Simulation summary

first transition state in the aqueous cleavage of the Ti-N bond of Ti(OH)3-NHTi(OH)3 (a cluster model of the oxidised surface of a nitride of Ti) by NH2OH (by its O), 3 further explicit waters, etchant at 1 mol/L, a path on which the metal first binds the new group; at this point: Ti-O forms and H transfer
functional: ωB97M-V/SMD//B3LYP-D4
Ti-N Wiberg bond order (bond to the leaving group): 0.39
intrinsic atomic orbital charge on the central Ti: 1.36 e
intrinsic atomic orbital charge on the leaving N: -0.95 e
Ti-O Wiberg bond order (forming bond): 0.12